| Crystal | Space group | Theory | Remark | Formation energy [eV/atom] |
|---|---|---|---|---|
| In2MnMgF6 | Fm-3m | PBEsol | - | -2.34 |
| Ta3Os2RuFe3Zn3 | Imm2 | PBEsol | - | -0.13 |
| ZnGaAlS4 | I-4 | SevenNet-0 (machine-learned potential) | - | -0.88 |
| HfZr3Sn2N2 | P3m1 | vdW-DF-cx | doubtful: it includes the strain energy of another functional's geometry | -1.36 |
| Mo3Ge4Si2 | C222 | AM05 | - | -0.33 |
| HfTi2Hg3 | P4/mmm | HSE06 | - | -0.02 |
| Mg7Ga | P-6m2 | SCAN | - | -0.04 |
| MgCdSe2 | Pc | optPBE-vdW | - | -0.91 |
| Nb2Ga3Pd3 | C222 | PBEsol | - | -0.33 |
| MgCd3Te4 | Amm2 | MS-PBEl | - | -0.58 |
| BaLaCa2Pt | P4/mmm | HSE06 | doubtful: it includes the strain energy of another functional's geometry | -0.49 |
| CoPtNiSi3 | R3m | LDA | doubtful: it includes the strain energy of another functional's geometry | -0.44 |
| Hf3Zn2In | P4/mmm | PET-OMat-S (machine-learned potential) | - | -0.17 |
| AgAuCuTaTe4 | P222 | LDA | doubtful: it includes the strain energy of another functional's geometry | -0.17 |
| Sn2SiC3 | Imm2 | r2SCAN | - | 0.41 |
| CdZn4STe4 | Imm2 | PBEsol | - | -0.46 |
| Cu2NiCo | P4/mmm | RPA@PBEsol | doubtful: it includes the strain energy of another functional's geometry | 0.12 |
| Hf8AlPb3 | P422 | r2SCAN | - | -0.14 |
| BaSrPtI | P21/m | optB86b-vdW | doubtful: it includes the strain energy of another functional's geometry | -1.29 |
| TaNi2 | P6/mmm | PBEsol | - | -0.19 |
| Cu2AgZn | P4mm | vdW-DF2 | - | 0.02 |
| Cs2RbBi3Te2SSe3 | P1 | LDA | doubtful: it includes the strain energy of another functional's geometry | -0.71 |
| Mg2NF | I41/amd | MS0 | - | -1.89 |
| FrRb3Br4 | Cmmm | r2SCAN | - | -2.06 |